Calculated properties

the V-Au compound VAu<sub>2</sub> (space group Immm, orthorhombic) (in the unit cell of TaAu<sub>2</sub>) was studied in DFT-PBEsol, where its avg. NN distance r<sub>NN</sub> equals 2.779 Å and its average distance from the V site to its 12 nearest neighbors equals 2.871 Å.

Within DFT-r2SCAN, In2Al4AsPSb4 (space group Cm) (+1.12% shear strain between [001] and [010]) is found to have an avg. NN distance r<sub>NN</sub> of 2.606 Å, a shortest Al–neighbor distance in the first coordination shell of 2.515 Å and a longest Al bond length in the first coordination shell of 2.679 Å.